Crystal & System & Theory & Remark & Result \\
\hline
Pt at the Σ9 (114)[1-10] symmetric tilt grain boundary in bcc Mo & one solute atom per 0.84 nm² & r2SCAN & only its sign was checked against measurements & ΔW$_{sep}$ per solute atom (Rice-Wang), solute at the most stable site of either fracture surface, negative for embrittlement -0.36 eV; Δ(2γ_int), solute at its most stable site on either fracture surface -0.07 J/m^2 \\
Ti impurity at the Σ7 (21$\bar{3}$0)[0001] symmetric tilt grain boundary in hexagonal close-packed Ru & 1 solute atom per 0.61 nm² & PBEsol & only its sign in r2SCAN was checked against measurements; the host has moments that may be an artifact & ΔW$_{sep}$ per solute atom (Rice-Wang), solute at the most stable site of either fracture surface, negative for embrittlement -0.10 eV \\
interstitial boron at the (221)[1$\bar{1}$0] Σ9 symmetric tilt grain boundary of CsCl-type RuAl & 1 solute atom per 0.80 nm² & PBEsol & not checked against measurements & ΔW$_{sep}$ per solute atom (Rice-Wang), solute at the most stable site of either fracture surface, negative for embrittlement -0.32 eV \\
Ti impurity at the Sigma 11 (113) symmetric tilt boundary about [1$\bar{1}$0] in fcc Cu & 1 solute atom per 0.85 nm² & r2SCAN & only its sign was checked against measurements & ΔW$_{sep}$ per solute atom (Rice-Wang), solute at the most stable site of either fracture surface, negative for embrittlement -0.04 eV; Δ(2γ_int), solute at its most stable site on either fracture surface -0.01 J/m^2 \\